Calculations on Ru substituting for Si (site 1 of 3) in Mg9Si5 in P63/m (1 in 10) with HSE yield a ΔE$_{sub}$ of 1.97 eV.
With r²SCAN, we obtain for a tetragonal ordered In$_{0.2}$Ga$_{0.8}$Sb(100) slab in I-4, no. 82 (4.9 Å film) an E$_{vac}$ − E$_{CBM}$ of 4.33 eV.